formula; symmetry; functional; calculated band-gap energy [eV]
Cl6 Cs1 K3 Rb2; C2/m; DFT-HSE06; 6.38
Co3 N8 Sr8; C2/m; DFT-HSE06; 1.42
Co1 O14 S2 Te2 Y2; P-1; DFT-HSE06; 4.74
C₈H₆N₄O₂; P2₁/c; DFT-HSE06; 4.15